crystal  symmetry  functional  remark  ΔHf [eV/atom]
Sc4Ga2N  I4/mmm, no. 139  hybrid DFT (HSE06)  -  -0.99
Pt7Zn  Fm-3m, no. 225  MS2  doubtful: it includes the strain energy of another functional's geometry  -0.19
PdNi2Zn  P4/mmm, no. 123  r²SCAN+rVV10  -  -0.16
CaAg2La  Fm-3m, no. 225  vdW-DF-cx  doubtful: it includes the strain energy of another functional's geometry  -0.26
In2AlNSb2  P3m1  MS0  -  0.04
W2Si  P-3m1, no. 164  SevenNet-0 (machine-learned potential)  -  -0.21
La3Sn  Pm-3m, no. 221  DFT (r2SCAN)  -  -0.56
Ti4CoCu3  P4mm, no. 99  hybrid DFT (HSE06)  -  -0.03
Ag2ScInS4  I-4  DFT (PBEsol)  -  -0.77
Cu5Si  P-62m  hybrid DFT (HSE06)  -  -0.05
SrMgZn2H4F4  Cmmm  DFT (r2SCAN)  -  -1.67
Pt3S2Se2Te2  P3m1, no. 156  rVV10  -  -0.34
HfCuSi2  P4/nmm, no. 129  BLYP  doubtful: it includes the strain energy of another functional's geometry  -0.25
Y2RuSi2  P4/mbm  AM05  -  -0.81
TaAgPtPd  I-4m2, no. 119  hybrid DFT (HSE06)  -  -0.31
Mg2Hg4Te3Se3  P1, no. 1  DFT (r2SCAN)  -  -0.54
Nb5Mo  P4/mmm, no. 123  PET-OMat-S (machine-learned potential)  -  -0.03
CuSbSe  Pnma, no. 62  DFT (r2SCAN)  -  -0.16
B4NPAs2  P-4m2, no. 115  DFT (r2SCAN)  -  -0.05
Hf2N2Se  P63/mmc  DFT (PBEsol)  -  -1.74
ordered BaGa0.5Al3.5  P-4m2, no. 115  revTPSS  -  -0.26
Nb4B2SnO  P-6m2, no. 187  SOGGA  -  -0.86
ordered Sr2MgSb1.5As0.5  Cm, no. 8  mBEEF  -  -1.06
ordered W0.5Mo0.5Pt  Pmm2, no. 25  DFT (r2SCAN)  -  -0.30
TaNbMoP3  Cm  DFT (PBEsol)  -  -0.95
LaCdSi  P63/mmc, no. 194  DFT (PBEsol)  -  -0.52
CsVCl6  F-43m, no. 216  MS2  doubtful: it includes the strain energy of another functional's geometry  -1.38
RbMg4Bi3  P4/mmm, no. 123  hybrid DFT (HSE06)  doubtful: it includes the strain energy of another functional's geometry  -0.46
PtCuPS2  Cmc21  DFT-LDA  -  -0.60
Ni5PdB6  Cm  DFT (r2SCAN)  -  -0.06
Ga4TeS3Se2  Cm  hybrid DFT (HSE06)  -  -0.69
SrAg2S2  P-3m1  DFT (PBEsol)  -  -0.91